DFT results

When the etch step (*NH)(*O)2SiF + HF(g) + NH3(g) → (*NH)(*O)SiF2 + *OH + NH3(g) (HF breaking the Si-O back bond, with NH3 as the proton's relay; NH in place of one of the site's O neighbours) on α-cristobalite SiO₂ cut along the (101) plane and hydroxylated to 4.9 Q³ Si–OH groups per nm² (simulation cell of 1.63 nm²) is calculated with transition-state theory on r²SCAN+rVV10 (remark: this method missed its lab check on barriers; a barrierless path may exist; a proton is already shared or passed in the adsorbed state; the products lie above the transition state; the saddle may be that of another motion), the log₁₀[k(250 °C)/s⁻¹] for reaction from the adsorbed complex is 2.0 and the log₁₀[k(600 °C)/s⁻¹] for reaction from the adsorbed complex is 6.7.
We ran HISS on La on Hf's site next to interstitial Cu in monoclinic HfO2 in P21/c (net spin 1 μB at charge -1 and 0 μB at charge -2) (remark: one charge is never the lowest (negative U); such barriers missed their lab check, and real ones can be far lower) and found that its electron capture barrier Eb (classical, CCD, initial charge state q = -1) is 0.00 eV and its Marcus barrier for conduction-band electron capture by the -1 charge state is 0.00 eV.
When free-standing rs-AlN(110) (bulk space group Fm-3m, thickness of 10 cation layers) (2×2 slab, coverage of 2 H₂O per 46 Å² on each face) is calculated with r²SCAN+rVV10 (remark: not checked against measurements), the energy relative to bulk wurtzite (P63mc) and isolated H₂O at 0 K is 358.6 meV per cation and the ΔE of the parent bulk phase versus wurtzite (P63mc) is 289.1 meV per cation.
When the band of the antisymmetric C-H stretch of CH3 bonded to three Mo (the higher in wavenumber of 2 such; one mode per cell) at the reacting site after the step AlMe3 → AlMe2* + Me* on bare Mo(110) surface (in-plane cell area of 1.1 nm²) is calculated with PBEsol (remark: the product may have lower forms), the average bond length for the stretching mode is 1.130 angstrom.